crystal; symmetry; case; functional; remark; electron affinity [eV]
InGaAlP3; Cm; (010) surface, 5.9 Å film; LDA; -; 5.09
ordered Mg0.75Zn0.25O(100) surface; I4/mmm; film thickness 6.4 Å; LDA; -; 2.62
Ge5SiAsP5; Cm; sheet, 3 layers; PBEsol+D3(BJ); doubtful; 4.41
Ba2ScTaS6(11-20) surface; R-3; film thickness 14.1 Å; WC; -; 4.96